rocksalt SrO/BaO (111) superlattice, 3 and 1 cation planes in turn, stress-free, space group R-3m by DD-PBE0 on r2SCAN+rVV10 geometries (remark: not checked against measurements) → calculated bandgap energy 4.94 eV
Hf0.5Zr0.5O2 (polar orthorhombic, No. 29) doped with Sr and Nb on 6.25% and 12.5% of the cation sites respectively, stress-free, one quasi-random Hf13Zr13Nb4Sr2O64 cell by HSE06 on r2SCAN+rVV10 geometries (remark: not checked against measurements) → calculated bandgap energy (counting any defect levels) 4.54 eV
wurtzite ZnO with Be on 8.33% of the cation sites, (0001) film at 0% biaxial strain, one quasi-random Zn44Be4O48 cell, lowest unconstrained path found for polarization reversal in 48 formula units by HSE06 on r2SCAN+rVV10 geometries → calculated bandgap energy (at the transition state) 2.80 eV
(Mg, Si) co-doped layered hexagonal AlN with 16.7% Mg and 16.7% Si on the cation sites, layers held flat, clamped to the wurtzite phase's (0001) plane at 0% biaxial strain, one quasi-random Al32Mg8Si8N48 cell by LDA (remark: the same calculation in HSE06 missed its lab check) → calculated bandgap energy (counting any defect levels) 3.13 eV